Computed values

cubic Ca3GaO (Pm-3m), -0.8% biaxial strain parallel to (001) by DFT-LDA -> density of states within about 0.2 eV of the Fermi energy 0.781 states/eV per atom
orthorhombic YRhAuIn (Pmmm) by GGA-PBEsol -> density of states within about 0.2 eV of the Fermi energy 0.470 states/eV per atom, ⟨vF⟩ 6.164 10⁵ m/s, Hill shear modulus 32.74 GPa, E_VRH 90.07 GPa, isotropically averaged Drude plasma energy 5.524 eV, ρ0λ averaged over transport directions 11.94 10⁻¹⁶ Ω m²